First-principles data

At the LDA on r2SCAN geometries level, the (111) nanotwin three interplanar spacings thick in boron monoarsenide (No. 216) (for the two interfaces together) (remark: not checked against measurements) shows a fault energy per unit area of -0.7 mJ/m². According to binary-encounter-Bethe (BEB) theory on Hartree-Fock orbitals with an ωB97M-V threshold, gaseous HfCl3(OAc) (name: (acetato)trichlorohafnium) (remark: not checked against measurements; Hartree-Fock's electronic state may differ from DFT's) has a maximum total electron-impact ionization cross section of 18.4 Å² and an E(σ<sub>max</sub>) for electron-impact ionization of 80 eV. At the HSE06 (relaxed in HSE06) + transition-state theory with r2SCAN prefactors level, an O vacancy in amorphous Ga-Zn oxide (Ga:Zn = 1:2) (156-atom sample no. 1) (remark: a learned potential made the glass; not checked against measurements) shows a log₁₀ D<sub>eff</sub> (cm² s⁻¹) at 100 °C, accounting for trapping in charge state 0, with the Fermi level at the conduction-band minimum of -24.2, a log₁₀ D<sub>eff</sub> (cm² s⁻¹) at 200 °C, accounting for trapping in charge state 0, with the Fermi level at the conduction-band minimum of -19.2, a log₁₀ D<sub>eff</sub> (cm² s⁻¹) at 300 °C, accounting for trapping in charge state 0, with the Fermi level at the conduction-band minimum of -15.9 and a log₁₀ D<sub>eff</sub> (cm² s⁻¹) at 400 °C, accounting for trapping in charge state 0, with the Fermi level at the conduction-band minimum of -13.7. At the ωB97M(2)//PBE0-D3(BJ) level, the gas-phase reaction Ru(dmap)3 → Ru(dmap)2 + dmap (dmap: 1-dimethylamino-2-propoxo) (remark: not checked against measurements; a ground state's spin is unsure) shows an enthalpy of bond dissociation at 298 K of 300.6 kJ/mol. At the PBEsol at r2SCAN's lattice level, an oxygen–hydrogen defect pair (O<sub>i</sub>–H<sub>i</sub>) in beta-gallia (No. 12) (charge +1, at a 3-fold site of O, C1 symmetry, local vibrational mode: the highest of 4, mainly a stretch of O-H) (remark: rough, as the stretch pulls hard on its neighbours) shows a harmonic vibrational frequency (80-site supercell, single k-point) of 2470 cm⁻¹. At the r2SCAN level, decohesion at a (111) layer of silicon atoms substituting for rhodium in metallic rhodium (No. 225) (Si coverage 4.0 atoms nm⁻² or 1 per 4 primitive 1×1 cells, no net cell charge, cleavage through a 2.19 Å interlayer gap) (remark: not checked against measurements) shows a change in work of separation per Si solute atom vs. the undoped crystal, without surface relaxation of -0.37 eV, a critical cleavage stress σ<sub>c</sub> for rigid separation of 33.2 GPa and a change in peak cohesive stress (σ<sub>max</sub> − σ<sub>max</sub>,pure)/σ<sub>max</sub>,pure of -3.7 %. According to PBE0-D3(BJ)/SMD//B3LYP-D4 with 12 explicit outer waters, the aqueous ligand substitution [TaF<sub>2</sub>(OH)<sub>3</sub>(H<sub>2</sub>O)] + HF → [TaF<sub>3</sub>(OH)<sub>2</sub>(H<sub>2</sub>O)] + H<sub>2</sub>O (remark: not checked against measurements, and ωB97M-V/SMD's mean absolute error on binding constants is 1.8 log units) has a log K at 25 °C of 4.1. According to optB88-vdW//r2SCAN+rVV10, the reaction OctSH → C8H17S* + H* (by C-H scission; OctSH = 1-octanethiol) on clean molybdenum (110) surface (1.54 nm² surface unit cell) (remark: r2SCAN+rVV10 missed its lab check on barriers) has an activation energy E<sub>a</sub> referenced to the adsorbed state of 0.87 eV and a ΔE<sub>TS</sub> (vs. separated reactants) of -1.45 eV. According to ωB97M-V/C-PCM//B3LYP-D4, the aqueous cleavage of the Si-O bond of SiF3-OSO2OH (a cluster model of SiO2 in sulfuric acid) by HF with H3O⁺ (1 M pre-complexed etchant, +3 explicit H2O, associative route) (remark: this method missed its lab check; in ωB97M-V/SMD it lies below a neighboring minimum, so is no barrier from that side) has a Gibbs free energy of TS2 (Si–O bond cleavage) relative to the separated reactants at 25 °C of -3.7 kJ/mol. According to transition-state theory on r2SCAN+rVV10, the reaction Ru(EtCp)2 → C14H17Ru* + H* (by C-H scission, on the surface's metal atoms; Ru(EtCp)2 = bis(ethylcyclopentadienyl)ruthenium) at a full inhibitor layer of hexafluoroacetylacetone (enol) (bound by Hhfac → C5HO2F6* + ½ H2; 2.8 per nm²) on TiN(100) (clean surface) (at a gas pressure of 10 Pa, in a 1.78 nm² simulation cell) (remark: not checked against measurements; from a constrained structure, not a true saddle; its electronic state is in doubt; with estimated vibrations) has an Arrhenius activation energy referenced to the adsorbed state at 250 °C of 2.88 eV, a log10 of the prefactor of the reaction from the adsorbed state in s⁻¹ at 250 °C of 13.5, a log10 of the forward rate constant from the adsorbed state (s⁻¹) at 250 °C of -14.3 and a log10 of the reaction probability at 250 °C of -27.4. According to ωB97X-D3(BJ), gaseous NF3⁺ (doublet, cation of: nitrogen trifluoride) has a zero-point energy of 0.335 eV. At the r2SCAN on r2SCAN+rVV10 geometries level, a free-standing (100) film of 2 cation layers cut from monoclinic (P21/c) HfO2 (bare) (remark: not checked against measurements) shows a surface energy per unit area (mean of both faces) of 1.8 J/m², an energy with respect to the bulk monoclinic (P21/c) phase of 1551.3 meV per cation and an absolute difference in E<sub>vac</sub> between the top and bottom surfaces of 0.00 eV.